* unmodified molybdenum (110), ordered monolayer of the thiol C11H22S (R-SH → RS* + ½ H2, R = undec-10-enyl), 3.58 molecules per nm², 1 per cell: BEEF-vdW on rev-vdW-DF2 geometries (remark: this kind of calculation missed its lab check; such changes were mostly too negative) Φ_coated − Φ_uncoated -1.19 eV
* bare (001) surface of the monoclinic polymorph of HfO2, ordered monolayer of the phosphonic acid C11H25O4P (R-PO(OH)2 → RPO3H* + H*, R = 11-hydroxyundecyl, H* on a surface anion), 3.79 molecules per nm², 1 per cell: optB88-vdW on rev-vdW-DF2 geometries (remark: this kind of calculation missed its lab check; such changes were mostly too negative; includes a rearrangement of the surface) work function shift ΔΦ on coating (vacuum-level step, excluding band bending) -1.52 eV
* bare anatase TiO2(101), ordered monolayer of the alcohol C12H26O (R-OH → RO* + H*, R = dodecyl, H* on a surface anion), 5.17 molecules per nm², 2 per cell: r²SCAN+rVV10 on rev-vdW-DF2 geometries (remark: this kind of calculation missed its lab check; such changes were mostly too negative; protons moved, so the layer isn't quite the equation's product) work function shift ΔΦ on coating (vacuum-level step, excluding band bending) -1.79 eV
* unmodified copper (111), ordered monolayer of the thiol C4H10S (R-SH → RS* + ½ H2, R = butyl), 4.55 molecules per nm², 1 per cell: rev-vdW-DF2 (remark: this kind of calculation missed its lab check; without the metal adatoms that real thiolates bind; such changes were mostly too negative) Φ_coated − Φ_uncoated -1.19 eV
* clean (100) facet of TiN, ordered monolayer of the phosphonic acid C2H7O3P (R-PO(OH)2 → RPO3H* + ½ H2, R = ethyl), 3.74 molecules per nm², 1 per cell: rev-vdW-DF2 (remark: this kind of calculation missed its lab check; such changes were mostly too negative) Φ_coated − Φ_uncoated 0.34 eV
* pristine α-Al2O3(0001), ordered monolayer of the phosphonic acid C2H7O3P (R-PO(OH)2 → RPO3H* + H*, R = ethyl, H* on a surface anion), 5.11 molecules per nm², 1 per cell: r²SCAN+rVV10 on rev-vdW-DF2 geometries (remark: this kind of calculation missed its lab check; such changes were mostly too negative; protons moved, so the layer isn't quite the equation's product; includes a rearrangement of the surface) work function shift ΔΦ on coating (vacuum-level step, excluding band bending) -0.05 eV